Calculated properties

Calculations on neutral Vac(In) (12-fold site) in trigonal Y3AgIn5 (P31m, trigonal) (27-site supercell, all Δμ = 0 relative to the elemental phases) with r2SCAN+SOC (remark: doubtful: it includes the strain energy of another functional's geometry) yield an E_form of 1.26 eV. With SG4, we obtain for neutral F(i) in trigonal In5AlN3P3 (P3m1, trigonal) (36-site supercell, all Δμ = 0 relative to the elemental phases) (remark: doubtful: it includes the strain energy of another functional's geometry) an E_form of -1.82 eV. With HSE06, we obtain for neutral H(i) in hexagonal ScOsGe (P-62m, hexagonal) (27-site supercell, all Δμ = 0 relative to the elemental phases) (remark: doubtful: it includes the strain energy of another functional's geometry) an E_form of 0.37 eV. Calculations on neutral Vac(P) (next to 1 Pd and 3 Si) in orthorhombic PdSi2P3 (Imm2, orthorhombic) (30-site supercell, all Δμ = 0 relative to the elemental phases) with PBEsol yield an E_form of 2.83 eV. Calculations on neutral C(i) in tetragonal V2MoFe (P4/mmm, tetragonal) (32-site supercell, all Δμ = 0 relative to the elemental phases) with HSE06 (remark: doubtful: it includes the strain energy of another functional's geometry) yield an E_form of -0.65 eV. Calculations on neutral Vac(Ga) (site 3 of 5) in tetragonal Y3TiGa12 (P4/mmm, tetragonal) (32-site supercell, all Δμ = 0 relative to the elemental phases) with r2SCAN+D3(BJ) yield an E_form of 0.75 eV. Calculations on a neutral In vacancy (site 1 of 2) in InAl2Sb3 (Pm) (24-atom cell, from the pure elements) with r2SCAN yield an E_form of 2.79 eV. Calculations on a neutral Pd-on-Li antisite in LiPd2 (Fd-3m) (24-atom cell, Li-rich) with PBEsol (remark: doubtful) yield an E_form of 1.68 eV.